double perovskite LiLa2NbO6, +1% [001] uniaxial strain, lateral dimensions fixed | MS2 | calculated bandgap: 3.79 eV
rhombohedral aluminium carbide, +2.4% [1-100]/[11-20] shear strain | HSE06 | calculated bandgap: 1.98 eV; vs measured: unstrained Al4C3 (R-3m): band gap 3.0 eV (approximate value)
B19 WIr | HISS | calculated bandgap: 0.00 eV
C10H6S2 in No. 2 | HSE06+D3(BJ) | calculated bandgap: 3.18 eV
Cu5Au2Al in No. 139 | r²SCAN+SOC | calculated bandgap: 0.00 eV
BaNiO3 in P63mc, +2% biaxial strain in the (10-10) plane | DD-PBE0 | calculated bandgap: 2.92 eV
Fe3NiSi4 in No. 146, at a pressure of 7.5 GPa | AM05 | calculated bandgap: 0.00 eV
PdSn6 in No. 123 | HSE12s+SOC | calculated bandgap: 0.00 eV